## MnTiSb2 (manganese titanium antimonide) [P-3m1, #164], (11-20) slab, 4.0 Å thick film
LDA results
remark: doubtful: it includes the strain energy of another functional's geometry
surface energy: 1.06 J/m²

## orthorhombic copper germanium selenide, (100) slab, 10.1 Å thick film
PBE results
surface energy: 0.27 J/m²

## Pd-Au-Sn compound PdAuSn8 [C222, #21], (010) slab, 5.8 Å thick film
revPBE results
remark: doubtful: it includes the strain energy of another functional's geometry
surface energy: 0.30 J/m²

## CuZn2As2O8 [P-1, #2], (001) slab, 18.8 Å thick film
PBEsol results
surface energy: 0.29 J/m²

## Rb2Pd3Se4 (rubidium palladium selenide) [Fddd, #70], (010) slab, 11.1 Å thick film
revPBE results
remark: doubtful: it includes the strain energy of another functional's geometry
surface energy: 0.60 J/m²

## L10 NiCu, (110) slab, 14.0 Å thick film
PBEsol results
surface energy: 2.30 J/m²

## Co-Pt-Al compound CoPtAl2 [P4/mmm, #123], (110) slab, 4.2 Å thick film
PBE results
surface energy: 1.56 J/m²

## scandium aluminate [R3c, #161], (11-20) slab, 10.1 Å thick film
PBE results
remark: doubtful: it includes the strain energy of another functional's geometry
surface energy: 1.52 J/m²